Simulation summary

Compound; Symmetry; Functional; Remark; Static dielectric constant
RbNaPo; No. 129; DFT (PBEsol); doubtful; 9
KHgS; No. 12; DFT (PBEsol); doubtful; 16